[rev-vdW-DF2] solid Ti(C12H26N2O2)(OiPr)2 (C12H26N2O2 has SMILES CN(CCN(C)CC(C)(C)[O-])CC(C)(C)[O-]), molecular solid, P-1, 2 f.u. per primitive cell: mean bond length ⟨d(Ti–O)⟩ = 1.888 Å, mean bond length ⟨d(Ti–N)⟩ = 2.339 Å, closest approach of hydrogen atoms in different molecules = 2.20 Å, shortest intermolecular carbon–hydrogen contact distance = 2.85 Å, closest approach of carbon atoms in different molecules = 3.59 Å